## otherwise adsorbate-free Si(001)-(2×1) capped by one monolayer of Ge, reaction SiCl3* → SiCl2* + Cl* (decomposition of an adsorbed fragment; the group's Cl moves to a surface Ge atom that is two bonds from its site, and its Si atom bonds to a surface Ge atom that is two bonds from its site) at the two atoms of one dimer (Ge-SiCl3 and Ge-Cl), surface supercell of 2.36 nm²
r2SCAN+rVV10 results
remark: a state with two lone dangling bonds may have a lower, spin-polarized form
length of the new Cl-Ge bond in the product: 2.18 Å
length of the new Si-Ge bond in the product: 2.46 Å

## otherwise adsorbate-free Ge(001)-(2×1), reaction SiH2Cl* → SiH2* + Cl* (decomposition of an adsorbed fragment; the group's Cl moves to a surface Ge atom that is bonded to its site, and its Si atom bonds to a surface Ge atom that is bonded to its site) at neighbouring atoms of two dimers in one row (Ge-SiH2Cl and Ge-Cl), surface supercell of 2.56 nm²
r2SCAN+rVV10 results
length of the new Cl-Ge bond in the product: 2.22 Å
length of the new Si-Ge bond in the product: 2.41 Å